Within PBEsol, a neutral interstitial O atom in HgGeSb2Te5 (P3m1) (36-atom supercell, referenced to the pure elements) (remark: doubtful: it includes the strain energy of another functional's geometry) is found to have a formation enthalpy of -0.96 eV.

Within PBE+D3, a neutral Zn vacancy defect (site 5 of 6) in Zn6S2Se3Te (P3m1) (36-atom supercell, referenced to the pure elements) (remark: doubtful: it includes the strain energy of another functional's geometry) is found to have a formation enthalpy of 1.40 eV.

A neutral Ge-on-Si antisite in Ge5Si (Imm2) (under -0.75% of biaxial strain in the (001) plane, 54-atom cell, Ge-rich) was studied in r2SCAN (remark: doubtful: it includes the strain energy of another functional's geometry), where its formation enthalpy equals 0.04 eV.

Within PBE, a neutral Zr vacancy defect in ordered Hf0.5Zr0.5 (P-6m2) (36-atom simulation cell, Zr-rich chemical potentials) (remark: doubtful: it includes the strain energy of another functional's geometry) is found to have a formation enthalpy of 1.85 eV.

Within PBEsol, a neutral Ti vacancy defect (site 2 of 2) in Ti2HfGeO8 (Pmmm) (36-atom supercell, referenced to the pure elements) is found to have a formation enthalpy of 15.25 eV.

Within r²SCAN+rVV10, a neutral O vacancy defect (site 3 of 3) in V3NbO8 (Cmmm) (24-atom supercell, referenced to the pure elements) (remark: doubtful: it includes the strain energy of another functional's geometry) is found to have a formation enthalpy of 4.00 eV.

Within PBEsol, a neutral Ga-on-Sc antisite in ScInGa2O6 (R3) (40-atom cell, from the pure elements) is found to have a formation enthalpy of 4.04 eV.

A neutral Mg-on-Al antisite in MgInAlO4 (R3m) (28-atom cell, from the pure elements) was studied in PBE+D3 (remark: doubtful: it includes the strain energy of another functional's geometry), where its formation enthalpy equals 3.30 eV.

Neutral Sc on the Ni site in half-Heusler NiScSb (24-atom supercell, referenced to the pure elements) was studied in PBEsol, where its formation enthalpy equals 4.43 eV.

A neutral O vacancy defect (site 1 of 4) in ordered Sn0.5Ge0.25Si0.25O2 (Cmm2) (24-atom supercell, referenced to the pure elements) was studied in PBE (remark: doubtful: it includes the strain energy of another functional's geometry), where its formation enthalpy equals 3.80 eV.

Within PBEsol, a neutral Se vacancy defect in Cd3S2Se (P31m) (36-atom supercell, referenced to the pure elements) is found to have a formation enthalpy of 2.60 eV.

Within r2SCAN, a neutral Al vacancy defect (next to 1 Al and 3 Te) in ordered AlTe0.5Se0.5 (R3m) (28-atom supercell, referenced to the pure elements) (remark: doubtful: it includes the strain energy of another functional's geometry) is found to have a formation enthalpy of 2.23 eV.